Simulation summary

Ta3NbS6 (P6322); HSE06 hybrid DFT; calculated band gap: 0.43 eV
U2Np3O10 (P-1, triclinic); r2SCAN+U; calculated band gap: 0.55 eV
FeBe4Si (F-43m, cubic); HSE06 hybrid DFT; calculated band gap: 1.26 eV
CsCrP2SeS6 (C2, monoclinic); HSE06 hybrid DFT; calculated band gap: 3.07 eV